DFT results

InGa<sub>3</sub>As<sub>2</sub>P<sub>2</sub> (Amm2, No. 38)
functional: HISS
calculated E<sub>g</sub> (direct): 1.625 eV

KClF (I4/mmm, No. 139)
functional: PBEsol+D3
maximum zone-centre phonon frequency ω<sub>max</sub> of the modelled cell: 442.2 cm-1

Cs<sub>6</sub>OTe<sub>2</sub> (P-3m1, No. 164)
functional: DFT (PBEsol)
remark: without LO-TO splitting
maximum zone-center phonon frequency (no LO-TO splitting): 220 cm-1

cubic perovskite BaMoO3 (Pm-3m)
functional: OFR2
atomic volume: 13.0 Å3/atom

HfIn<sub>2</sub>Pt<sub>2</sub> (C2/m, No. 12)
functional: DFT (LDA)
DOS near E<sub>F</sub> (about ±0.4 eV): 0.368 states/eV per atom

zinc-blende AlP (F-43m), +2% uniaxial strain along [110]
functional: HSE06+BSE
BSE refractive index at 589 nm: 3.112
experimental value: unstrained AlP (zincblende, F-43m): refractive index = 3 (300 K)

Sn<sub>2</sub>In<sub>2</sub>Te<sub>5</sub> (P-3m1, No. 164)
functional: r2SCAN+rVV10
D<sub>calc</sub>: 6.451 g cm⁻³
average nearest-neighbor distance ⟨d<sub>NN</sub>⟩: 3.010 Å
unit cell dimension a: 4.344 Å
unit-cell edge length c: 17.40 Å
mean distance between the indium site and the 6 closest atoms: 3.041 Å

Mg2AlGa3O8 (R-3m), +1.5% shear strain between [11-20] and [1-100]
functional: PBEsol+D3
strain energy: 0.658 meV/atom
shearing stress: 1.388 GPa